Computed values

According to G0W0@r2SCAN, Na2SnS3 (C2/c) (start: r²SCAN) has a smallest vertical quasi-particle gap at the G₀W₀ level with an r²SCAN reference of 3.03 eV and an E_g,dir − E_g (G0W0 on r2SCAN) of 0.11 eV.
At the DFT (r2SCAN) level, Pt3YH4 (P63/mmc) shows a ΔH_f of -0.44 eV/atom.